Computed values

Calculations on the Zr_B defect in cubic boron arsenide (q = +1, with off-site relaxation of the zirconium atom) with DFT-r2SCAN yield a displacement of Zr from the lattice site of 0.99 Å.

Calculations on an isolated pair of neutral Ge and W atoms (lowest electronic state found, relative to the separate atoms) with scalar-relativistic ωB97M-V (remark: not checked against measurements; lacks spin-orbit coupling, which matters here) yield an interaction energy (1.6 Å apart) of 10.30 eV, an interaction energy (1.8 Å apart) of 2.368 eV, an interaction energy (2 Å apart) of -0.900 eV and an interaction energy (2.2 Å apart) of -2.081 eV.

With vdW-DF2, we obtain for SiPh(OMe)3 adsorbed on bare TiN(100) (coverage 0.56 per nm², intact) (remark: the same calculation in r2SCAN+rVV10 missed its lab check) an adsorption energy (negative if bound) of -1.40 eV.

With r2SCAN+rVV10, we obtain for a short-circuited metal-ferroelectric-metal capacitor with (001)-oriented Pca21 ZrO₂ and RuAl(110) electrodes (8-cation-plane slab, RuAl of CsCl type strained in plane to fit the ferroelectric, abrupt interfaces, no domain walls, P taken relative to the cubic CaF2-type phase, planes counted from the interface where P points into the film) (remark: not checked against measurements) a density of states at the Fermi level in cation plane 1 of 0.055 per eV per cation, a density of states at the Fermi level in cation plane 2 of 0.0028 per eV per cation, a density of states at the Fermi level in cation plane 3 of 0.00022 per eV per cation, a density of states at the Fermi level in cation plane 4 of 1.6e-05 per eV per cation, a density of states at the Fermi level in cation plane 5 of 4e-05 per eV per cation and a density of states at the Fermi level in cation plane 6 of 0.00053 per eV per cation.

Calculations on a surface Mo atom (bonded to 10 Mo, and to 5 C of the adsorbate; 0.3 Å above the adsorbate-free surface's top heavy atom) beside the adsorbed product of the step C5H5* → C5H4* + H* (earlier: Cp is adsorbed alone) on pristine molybdenum (110) substrate (coverage 0.89 × 10¹⁴ cm⁻²) with r2SCAN on r2SCAN+rVV10 geometries (remark: the product may have lower forms) yield a Bader charge of Mo (ground state) of 0.43 e and a Bader charge of Mo (with the core hole, counting its charge) of -0.02 e.

With LAK on r2SCAN geometries, we obtain for a Zn atom (bonded to 4 O; 3.39 Å from the defect) at an O vacancy holding one H (charge -1; as H on metal; the missing O was bonded to 3 Ga; nearest metals Ga at 1.8 Å, Ga at 1.9 Å, Ga at 2.3 Å, Zn at 3.1 Å and Zn at 3.2 Å) in amorphous Ga-Zn mixed oxide with a molar Ga-to-Zn ratio of 1:1 (remark: such values missed their lab check; a learned potential made the glass; metals trap two of the electrons, and in HSE06 such forms are almost never as stable as charge +1) a quadrupole coupling C_Q of ⁶⁷Zn of 10.4 MHz.

Calculations on an O atom (bonded to 2 Ga and 2 Zn; 3.23 Å from the defect) at interstitial H (charge +1; as a hydroxyl; nearest metals Ga at 2.4 Å, Zn at 2.5 Å, Zn at 2.6 Å, Zn at 3.1 Å and Ga at 3.2 Å) in amorphous phase of In-Ga-Zn-O with 5:1:3 cation stoichiometry with LAK on r2SCAN geometries (remark: such values missed their lab check; a learned potential made the glass; includes a lasting rearrangement of the glass) yield a quadrupole coupling C_Q of ¹⁷O of 3.24 MHz.

With RPBE-D3//r2SCAN+rVV10, we obtain for Al(iBu)3 adsorbed on hydroxylated α-Al2O3(0001), with 15.3 bridging OH per nm² (intact molecule, surface coverage 0.73 nm^-2) (remark: not checked against measurements) an adsorption energy (negative if bound) of -1.73 eV.

With ωB97M-V//PBE0-D3(BJ), we obtain for the gas-phase reaction SeCl2 → SeCl + Cl a bond dissociation enthalpy at 298 K of 242.2 kJ/mol, a Gibbs energy of reaction at 298 K and 1 bar of 208 kJ/mol, a Gibbs energy of reaction at 500 K and 1 bar of 184 kJ/mol and a Gibbs energy of reaction at 700 K and 1 bar of 160 kJ/mol.

Calculations on single-layer BN stacked on polar single-layer In₂Te₃ with the α-In₂Se₃ structure (√3×√3 on 1×1 cells, rotated by 30°, the polar layer strained to fit, the polar layer's dipole towards BN, which lies on its fourfold side) with rev-vdW-DF2 (remark: not checked against measurements) yield a valence band offset (BN's edge minus the polar layer's) of -1.456 eV, a valence band edge of BN relative to the vacuum below the polar layer of -7.085 eV, a conduction band offset (BN's edge minus the polar layer's) of 2.607 eV and a conduction band edge of BN relative to the vacuum below the polar layer of -2.412 eV.

With PBEsol ΔSCF on r2SCAN geometries, we obtain for an O atom (bonded to 1 Ta at 2.03 Å and 2 Hf at 2.07 to 2.11 Å; 1.9 Å into the amorphous HfO2 from the electrode's outer plane) in a stack of amorphous HfO2 between TaN(001) electrodes (remark: atoms' shifts narrowly missed their lab check; one small model of the interface; the oxide's binding energies are probably too high) a core-level O 1s binding energy (from the Fermi level, calibrated to one measured line) of 531.17 eV.

Calculations on the reaction CCHCHCHCHC* → CCHCHCCHC* + H* on Ru(0001) with harmonic transition-state theory on rev-vdW-DF2 (remark: this method missed its lab check on barriers) yield a log10 of the forward rate constant in s⁻¹ (200 °C) of 9.2, a log10 of the forward rate constant in s⁻¹ (300 °C) of 9.9, a log10 of the forward rate constant in s⁻¹ (400 °C) of 10.4 and a log10 of the backward rate constant in s⁻¹ (300 °C, per site at unit coverages) of 5.7.

Calculations on LiRuIn2 in Fm-3m ((111) top surface, current in that plane and perpendicular to [10-1], single crystal with fully diffuse surfaces) with r2SCAN + a Boltzmann size-effect model (remark: not checked against measurements; its bulk resistivity comes from a calculation that missed its lab check) yield a thin-film resistivity at 295 K (5 nm thick) of 19.9 μΩ cm, a thin-film resistivity at 295 K (10 nm thick) of 15.7 μΩ cm and a thin-film resistivity at 295 K (20 nm thick) of 13.4 μΩ cm.

Calculations on the gas-phase dissociative ionization e⁻ + i-C3F7CN → (CF3)2CCN⁺ + F + 2 e⁻ (parent molecule: heptafluoroisobutyronitrile) with ωB97M-V//ωB97X-D3(BJ) yield a thermochemical threshold energy at 0 K of 15.10 eV.

Calculations on the rupture of the silicon-silicon bond in SiH(OSiH₃)(SiH₃)-SiH₃ (a molecular model of native oxide on Si) on attack by the OH⁻ ion in water (3 extra explicit H2O, [etchant] = 1 M, associative pathway) with r2SCAN-D4/SMD//B3LYP-D4 (remark: this method missed its lab check; in ωB97M-V/SMD it lies below a neighboring minimum, so is no barrier from that side) yield a Gibbs energy of the first transition state relative to the separated reactants (Si-O forms and H transfer, 25 °C) of 30.5 kJ/mol.

Calculations on magnesium-doped tetragonal ZrO₂ (space group P42/nmc) with Mg on 3.12% of its cation sites and compensating vacancies on 1.56% of its O sites (in-plane lattice fixed to the polar phase's (001) plane at 0% biaxial strain, most stable orientation of this phase, one Zr₃₁MgO₆₃ special quasirandom structure) with DFT-r2SCAN (remark: the same calculation in r2SCAN+rVV10 missed its lab check) yield a mean static permittivity (at fixed strain) of 61.8, a static permittivity normal to the film (at fixed strain, with its fourfold axis in the film's plane) of 83.0, a lowest principal static permittivity (at fixed strain) of 18.6, a middle principal static permittivity (at fixed strain) of 78.4 and a highest principal static permittivity (at fixed strain) of 88.5.